Calculated properties

Formula & Space group & Case & Theory & Remark & Result \\
\hline
ErWO$_{4}$ & No. 65 & - & MACE-MPA-0 (machine-learned potential) & without LO-TO splitting & maximum zone-center phonon frequency (no LO-TO splitting) 764 cm⁻¹ \\
Zr$_{6}$Ga$_{2}$Al & No. 189 & - & GGA-PBEsol & - & E$_{f}$ -0.4 eV/atom \\
NaLiSe & P4/nmm & - & rMS-RPBEl & - & direction-averaged hole mass m$_{h}$ (harmonic mean) 0.686 m₀ \\
Cs$_{2}$GeP$_{2}$ & No. 72 & (100) biaxial strain, ε = -2.4% & PET-MAD-S 1.6 (machine-learned potential) & - & average volume per atom 33 Å³/atom \\
V$_{5}$Ge & No. 65 & at 10 gigapascals & r²SCAN & - & longest Ge–neighbour distance in the first coordination sphere 3.087 Å; ΔV/V$_{0}$ -4.574 % \\
LiSr$_{2}$PO & No. 123 & - & r²SCAN & - & effective mass of electrons 0.23 m₀ \\
CaNi4S4O4 & C2/m & - & r²SCAN & - & bulk modulus K 102 GPa \\
Cu₂NbTa₂W & #65 & - & MACE-MPA-0 (machine-learned potential) & - & average volume per atom 16 Å³/atom \\
W$_{2}$Mo$_{2}$Te$_{3}$S$_{3}$Se$_{2}$ & No. 6 & - & optB88-vdW & - & effective mass of electrons 0.68 m₀ \\
Sr$_{2}$Mg$_{2}$Pt$_{2}$Si$_{3}$Ge & No. 5 & - & PET-MAD-S 1.6 (machine-learned potential) & - & E$_{f}$ -0.7 eV/atom \\
MgSe$_{2}$ & No. 12 & - & PET-OMat-S (machine-learned potential) & - & energy relative to the Pnnm phase 55.32 meV atom⁻¹ \\
Hf$_{2}$PdPt$_{3}$Au$_{2}$ & No. 21 & - & r²SCAN & - & E$_{f}$ -0.9 eV/atom \\